decomposition of surface-bound SiHCH$_3$ to surface-bound CH$_3$ and SiH on silicon-terminated NiSi$_2$(111) by optB88-vdW//rev-vdW-DF2 (remark: not checked against measurements) → reaction energy with each species adsorbed separately -0.26 eV
breakdown of CNH already adsorbed on ruthenium (10-15) into NH* and adsorbed C by r2SCAN+rVV10//rev-vdW-DF2 (remark: not checked against measurements) → reaction energy with each species adsorbed separately -0.03 eV
elementary step Al(N(CH$_3$)$_2$)F$_2$* → F* + Al(N(CH$_3$)$_2$)F* on the Al termination of Al$_3$Ti(110) by r2SCAN+rVV10//rev-vdW-DF2 (remark: this method puts whole depositions too far uphill) → reaction energy with each species adsorbed separately 0.58 eV
amorphous SiO2 with 4.1 OH per nm², reaction O-H* + MoCl5 → O-MoCl4* + HCl at a full inhibitor layer of butylphosphonic acid (bound by BuPO3H2 + OH* → PC4H10O3* + H2O; 3.4 per nm²), less one molecule per cell,, 1.45 nm² cell by r2SCAN+rVV10 (remark: not checked against measurements; one patch of a glass that a learned potential made; the separated products may be too high; the slab has a lower form) → reaction energy including product desorption, relative to the separated reactants -0.59 eV